Computed values

Zn$_4$NiPtScLa [Amm2]; r2SCAN+rVV10; mean atomic volume: 17.6 Å³/atom
SnIn$_3$Ag$_8$ [R3m]; SG4; mean atomic volume: 19.4 Å³/atom